A (100)-oriented surface of Pb₂SeTe (Pmn2₁, No. 31) (9.1 Å thin film) was studied in DFT-r2SCAN, where its conduction band minimum below the vacuum level equals 3.68 eV.
A (112̄0)-oriented surface of In₄Ag₂RhBa (R3̄m, No. 166) (4.6 Å thin film) was studied in DFT-PBEsol, where its N(E) within ~0.2 eV of EF equals 0.730 states/eV per atom.
Within DFT-PBEsol, Rb2InBiCl6 (R3) is found to have a V/N of 34.2 Å^3/atom.
Within DFT-PBEsol, Mg_Ag (4-fold site) in Bi₄InAg₃Sr₂ (C222, No. 21) (1/9 substitution) is found to have a substitution energy of -0.32 eV.
Pd4AgSn (C2/m) was studied in PET-OMAD-S (machine-learned potential) (remark: without LO-TO splitting), where its highest phonon wavenumber at q = 0 (without LO–TO splitting) equals 203 cm⁻¹.
Within DFT-PBEsol, RuRh2Ga3 (P4/mmm) is found to have a bulk elastic modulus of 218 GPa.
PbK₂SeTe (P2₁/m, No. 11) was studied in DFT-r2SCAN, where its cell length a equals 9.396 Å, its b-axis lattice constant equals 4.578 Å and its lattice constant c equals 9.853 Å.
Within HSE12s, CaNiSi3 (I4mm) is found to have a N(E) within ~0.2 eV of EF of 0.245 states/eV per atom.
Within DFT-PBEsol, AuMg₁₅C₂₄ (Cm, No. 8) (remark: doubtful: the moment doesn't fit the electron count, so bands are partly filled on this k-mesh) is found to have a maximum atom-resolved spin moment of 0.133 μ_B.
Within DFT-r2SCAN, Pb_Cu in chalcopyrite copper gallium ditelluride (1/8 substitution) is found to have a cell length a of 6.137 Å, a lattice constant c of 12.23 Å, a ⟨dNN⟩ (dopant site, 4-fold coordination) of 3.049 Å and a relative change in volume per atom of 5.294 %.
Within SOGGA, neutral V_Pt in PtPdCaGe₂ (I4̄m2, No. 119) (supercell of 25 atoms) is found to have a N(E) within ~0.4 eV of EF of 0.492 states/eV per atom.
Cd2Zn2Se3Te (C2) was studied in PET-OMAD-S (machine-learned potential), where its Hill shear modulus equals 19.69 GPa, its polycrystalline Young's modulus (Hill) equals 52.53 GPa and its Poisson's ratio (Hill) equals 0.334.